DFT results

CoPtZn2 (space group P4/mmm, #123), neutral missing Co atom, periodic cell with 32 atoms; r2SCAN meta-GGA; average outward relaxation of the first-neighbor shell around the defect: -0.023 Å; maximum host-atom displacement: 0.025 Å
La2SeSTe4 (space group Amm2, #38); DFT-LDA; density of electronic states g(E) within roughly 0.2 eV on either side of the Fermi level: 0.168 states/eV per atom
SrSeO3 (space group Pnma), (100) surface, 12.5 Å film; TM; E_vac − E_VBM: 5.62 eV
NbW4Mo (space group C2/m), (100) surface, 11.7 Å film; PET-OMAD-S (machine-learned potential); specific surface energy: 3.56 J/m2
MgCdSSe (space group Cm, #8), Na-for-Mg substitution (next to 1 S and 3 Se), 1 of 8 replaced; r2SCAN meta-GGA; energy of substitution: 2.30 eV
SrMg5Y4 (space group P4/mmm, #123), La-for-Y substitution (next to 8 Mg and 6 Y), 1 of 16 replaced; r2SCAN meta-GGA; density of electronic states g(E) within roughly 0.4 eV on either side of the Fermi level: 0.937 states/eV per atom
Ga4NAs2Sb (space group Fmm2, #42); DFT (PBEsol) (remark: doubtful: the gap is so narrow that the bands may be inverted); direction-averaged hole mass m_h (harmonic mean): 0.072 mₑ
Cs2SiH2F4 (space group C2/m, #12); r2SCAN-L; electron band mass: 0.78 mₑ
FeAsO4 (space group Pmn2_1, #31), (100) face, thickness t = 5.8 Å; r2SCAN meta-GGA (remark: not the ground state); mean nearest-neighbor separation: 1.737 Å; geometric slab thickness excluding atomic radii: 5.389 Å; shortest interatomic contact: 1.674 Å
Ba2In2AsP (space group Pmn2_1, #31); r2SCAN meta-GGA; mean As–neighbor distance (2 nearest neighbors): 2.759 Å
CrRu3 (space group Imm2, #44); r2SCAN meta-GGA; calculated E_g: 0.00 eV
Ag4Cu (space group P4/mmm), (101) surface, 8.4 Å film; DFT-LDA (remark: doubtful: it includes the strain energy of another functional's geometry); specific surface energy: 1.40 J/m2
NbV2 (space group Fd-3m, #227), Mo-for-Nb substitution, 1 of 8 replaced; MACE-MPA-0 (machine-learned potential); energy of substitution: 0.09 eV
Pd4Au3Al (space group I4/mmm, #139), neutral missing Au atom (next to 4 Au and 8 Pd), 32-atom supercell, elemental reference states; optB88-vdW (remark: doubtful: it includes the strain energy of another functional's geometry); formation enthalpy: 1.24 eV
Pd2Au3CuSn6 (space group C2/m, #12), (110) face, thickness t = 8.2 Å; DFT (PBEsol); work function Φ: 4.47 eV
MnAsS4, neutral missing Mn atom in a sheet, 36-atom supercell, elemental reference states; MACE-MPA-0 (machine-learned potential); formation enthalpy: 4.20 eV